- Ba8Bi8AtCl39 (P1): HSEsol mean atomic volume 33.4 Å^3/atom
- Nb3Ge (P42/n), neutral Ge vacancy: DFT-r2SCAN vacancy-induced Δμ_tot 0.00 Bohr magnetons
- Ac2CoHfO6 (P2_1/c), neutral oxygen vacancy (V_O), oxygen-rich environment: r2SCAN+U formation enthalpy 6.64 eV
- HgMo2Te4 (P-3m1): r2SCAN+rVV10 ΔHf -0.25 eV/atom